crystal  case  method  remark  result
TiN(111) slab capped by a complete O plane in place of the next N plane, with one O–H bond per three capping O atoms  surface O atom (bonded to 3 Ti, and to Al of the adsorbate; level with the adsorbate-free surface's top heavy atom) beside reacted AlMe2(OiPr) (turned into C5H14AlO (with H from the slab, on O)), at a coverage of 1.08/nm²  RPBE ΔSCF on r²SCAN+rVV10 geometries  its lab check passed, but had no case like this; an idealized termination; other products may be lower  core-level O 1s binding energy (from the Fermi level, calibrated to one measured line) 531.05 eV
Ir(111)-(2×2) with 0.25 ML of O in fcc sites  surface O atom (bonded to Ir, and to Si of the adsorbate; 0.8 Å above the adsorbate-free surface's top heavy atom) beside reacted SiMeCl3 (split into CH3Cl2Si (on Ir and O) and Cl (on Ir)), at a coverage of 0.98/nm²  RPBE ΔSCF on r²SCAN+rVV10 geometries  its lab check passed, but had no case like this; other products may be lower  core-level O 1s binding energy (from the Fermi level, calibrated to one measured line) 529.73 eV
p(2×2) asymmetric-dimer reconstruction of clean Si(100)  O atom (bonded to C and Si; one of 3 alike) of intact adsorbed Si(OEt)4, at a coverage of 0.85/nm²  r²SCAN ΔSCF on r²SCAN+rVV10 geometries  its lab check passed, but had no case like this; at best metastable, as a reacted form is lower  core-level O 1s binding energy (from the vacuum level of the adsorbate-free surface, calibrated to one measured line) 538.10 eV
orthorhombic Hf₀.₅Zr₀.₅O₂ film between (001)-oriented tungsten electrodes, with 6.0 extra oxygen atoms per square nanometer  added O atom (bonded to 4 W at 1.95 to 2.12 Å; in the electrode's outer plane that the polarization points away from) at interstitial O (in the electrode's outer plane that the polarization points away from) in a stack  r²SCAN ΔSCF  atoms' shifts narrowly missed their lab check; one small model of the interface; the stack has a lower, rebuilt form; the oxide's binding energies are probably too high  core-level O 1s binding energy (from the Fermi level, calibrated to one measured line) 532.12 eV
amorphous SiO2 with 4.1 OH per nm²  surface O atom (bonded to Si, and to Si of the adsorbate; 0.4 Å below the adsorbate-free surface's top heavy atom) beside the adsorbed product of the step O-SiHCl2* + H2O → O-SiHCl(OH)* + HCl (earlier: SiHCl3 binds at O-H and loses Cl as HCl), coverage 0.69 per nm²  PBEsol ΔSCF on r²SCAN+rVV10 geometries  its lab check passed, but had no case like this; one small patch, and a learned potential made the glass; the surface is metastable, as it has a lower form; the product may have lower forms  core-level O 1s binding energy (from the vacuum level of the adsorbate-free surface, calibrated to one measured line) 538.27 eV; core-level O 1s binding-energy shift (relative to the substrate's own line) 0.10 eV
a-Al₂O₃ (7.2 OH/nm²)  surface O atom (bonded to 3 Al; accepting an H bond from O; 2.9 Å below the adsorbate-free surface's top heavy atom) beside intact adsorbed SiHCl3, at a coverage of 0.90/nm²  PBEsol ΔSCF on r²SCAN+rVV10 geometries  its lab check passed, but had no case like this; one small patch, and a learned potential made the glass; the surface is metastable, as it has a lower form; at best metastable, as a reacted form is lower; a bond of the surface opens  core-level O 1s binding energy (from the vacuum level of the adsorbate-free surface, calibrated to one measured line) 536.10 eV; core-level O 1s binding-energy shift (relative to the substrate's own line) 0.06 eV
a-InGaZnO₄ (6.9 OH/nm²)  surface O atom (bonded to H and Ga, and to Zr of the adsorbate; donating an H bond to O; 1.1 Å below the adsorbate-free surface's top heavy atom) beside intact adsorbed ZrCp(NMe2)3, at a coverage of 0.86/nm²  r²SCAN ΔSCF on r²SCAN+rVV10 geometries  its lab check passed, but had no case like this; one small patch, and a learned potential made the glass; the surface is metastable, as it has a lower form; at best metastable, as a reacted form is lower  core-level O 1s binding energy (from the vacuum level of the adsorbate-free surface, calibrated to one measured line) 536.34 eV; core-level O 1s binding-energy shift (relative to the substrate's own line) 1.80 eV; initial-state part of the O 1s shift (relative to the substrate's own line) 0.81 eV; final-state (screening) part of the O 1s shift (relative to the substrate's own line) 0.99 eV
gaseous acetaldehyde (MeCHO)  O atom (bonded to C), in the isolated-molecule limit  r²SCAN ΔSCF on r²SCAN+rVV10 geometries  -  core-level O 1s binding energy (from the vacuum level, calibrated to one measured line) 538.45 eV; core-level O 1s binding-energy shift (relative to O bonded to 2 H in gaseous H2O) -1.45 eV; initial-state part of the O 1s shift (relative to O bonded to 2 H in gaseous H2O) -0.06 eV; final-state (screening) part of the O 1s shift (relative to O bonded to 2 H in gaseous H2O) -1.39 eV